First-principles data

Crystal; Symmetry; System; Functional; Result
PbHgSTe; P4/mmm; -; DFT (PBEsol); "electronic DOS in a window of about ±0.2 eV centered on the Fermi energy 0.351 states/eV per atom; average Fermi velocity 6.665 10⁵ m/s"
HfWCN; P3m1; uniaxial [0001] strain of +1.5%; DFT (PBEsol); "electronic DOS in a window of about ±0.2 eV centered on the Fermi energy 0.388 states/eV per atom; average Fermi velocity 3.533 10⁵ m/s; strain energy Es 5.478 meV atom⁻¹; uniaxial normal stress (compression negative) 10.83 GPa"
Pt2CuAl; I-4m2; -; DFT (PBEsol); "electronic DOS in a window of about ±0.2 eV centered on the Fermi energy 0.374 states/eV per atom; average Fermi velocity 6.584 10⁵ m/s; Hill shear modulus 45.28 GPa; VRH Young's modulus 126.9 GPa; single-crystal elastic constant C11 248.8 GPa; single-crystal elastic constant C12 207.6 GPa"
Fe5Ni3; Cmmm; -1.2% biaxial strain in the (100) plane; DFT-LDA; "electronic DOS in a window of about ±0.2 eV centered on the Fermi energy 1.405 states/eV per atom; degree of spin polarisation around EF 13.38 %; maximum site-projected spin moment 1.722 μB; strain energy Es 5.226 meV atom⁻¹; mean in-plane stress σ∥ (positive = tensile) -6.664 GPa"